formula	space group	case	functional	remark	result	measured
TiCrIr6	P4/mmm	-	SevenNet-l3i5 (machine-learned potential)	-	heat of formation -0.47 eV atom⁻¹	-
sodium dimolybdate	#2	-	HSE06	without LO-TO splitting	ω_max(Γ) 1020 cm^-1	-
wolframite nickel tungstate	-	+2% biaxial strain in the (010) plane, other dimensions held	r2SCAN	-	mean NN distance 1.898 Å; shortest center-to-vertex distance in the O coordination polyhedron 1.819 Å; maximum distance from O to its first-shell neighbors 2.132 Å	-
Ga2AlB2As5	#8	+0.5% biaxial strain in the (010) plane	r2SCAN	-	volume 19.0 A^3/atom	-
ordered Cs2CuP0.5Sb0.5	#38	-	PBEsol	-	average electron effective mass 0.45 m_e	-
PbGe3C2	#156	-	r2SCAN	-	heat of formation 0.79 eV atom⁻¹	-
Au3CuInBi	#156	-	PBEsol	-	ρ 13.53 g/cc; mean NN distance 2.728 Å; lattice constant a 4.348 Å; cell parameter along the c axis 7.334 Å; average Au-site bond length (first coordination sphere) 3.122 Å	-
MnFe2Ni	#123	-1.6% biaxial strain in the (001) plane	MACE-MPA-0 (machine-learned potential)	-	total energy per atom referenced to zero strain 5.343 meV/atom; ⟨σ∥⟩ (tension positive) -4.899 GPa	-
Na5AuAs2	#166	-	GW (G0W0 from HSE06)	-	theoretical band gap 1.11 eV	-
ordered K1.5Rb1.5H2F	#5	-	PBEsol+D3(BJ)	-	average electron effective mass 0.62 m_e	-
Ca3HgO	#221	on the lattice of Ca3ZnO	HSE06	-	theoretical band gap 0.00 eV	-
Ba2FeF6	I4/mmm	-	HSE06	-	largest local magnetic moment (spin contribution) 3.719 μ_B	ordered moment = 3.46 μB (for Fe, 4.2 K)
SrPdCuZn	#160	-	vdW-DF3-opt1	-	volume 20.6 A^3/atom	-
FrCs2Ag3Sb2	#166	-	BEEF-vdW	-	heat of formation -0.37 eV atom⁻¹	-
Li2CdSiS2Se2	Cc	-	r2SCAN	-	average electron effective mass 0.24 m_e	-
lanthanum	#139	-	WC	-	electronic density of states near the Fermi level (within about 0.4 eV) 1.625 states/eV per atom	-